DFT results

compound; symmetry; system; theory; electron affinity χ [eV]
(100)-oriented Cd5S4Se surface; #82; thickness t = 18.6 Å; HSE06 hybrid DFT; 4.78
gamma-TeO2; P212121; (100) surface, 10.7 Å film; SG4; 3.74